DFT results

crystal	symmetry	case	method	formation energy from the elements [eV per atom]
Ge4TeSe3	P3m1	-	r2SCAN+rVV10	-0.18
CaAu2Si	P21/c	-	DFT-r2SCAN	-0.60
Mn2Fe3Ga3	Cm	-	DFT-r2SCAN	-0.11
SrFe₂O₉P₂	#62	-	r2SCAN+U	-2.47
Tm₂Te₅	#63	-	r2SCAN+rVV10	-1.14
Pb₂RuLa₅	#55	-	r2SCAN+rVV10	-0.65
MgGe(BO3)2	R-3	-	DFT-r2SCAN	-2.48
FeMn₃Ge₂	#72	no spin	r2SCAN+rVV10	0.38